DFT results

At the DFT-PBE level, GaAl2N2As (space group Imm2) (remark: without LO-TO splitting) shows a highest phonon wavenumber at q = 0 (without LO–TO splitting) of 642 cm⁻¹.
At the MACE-MPA-0+D3(BJ) (machine-learned potential) level, ZrHfGe2O8 (space group I-4) shows an average volume per atom of 11 Å^3/atom.